r2SCAN+rVV10 gives Cs2Li2GeS4 (P-1) an n-type DOS effective mass of 0.68 m_0, an effective density of states in the conduction band at 300 K of 1.4e+19 cm^-3, an energy distance from the lowest conduction band to the next of 0.54 eV, an effective mass of a hole (m*h) of 3.1 m_0, a m*_DOS,h of 6.5 m_0 and a hole effective density of states (Nv) at 300 K of 4.1e+20 cm^-3.
r2SCAN+U+rVV10 gives TlRhVCl6 (P312) an n-type DOS effective mass of 2.7 m_0, an effective density of states in the conduction band at 300 K of 1.1e+20 cm^-3, an energy of the next same-spin conduction band above the lowest conduction band of 0.15 eV, an E_CBM(opposite spin) − E_CBM of 0.04 eV, an effective mass of a hole (m*h) of 5.6 m_0 and a m*_DOS,h of 4.8 m_0.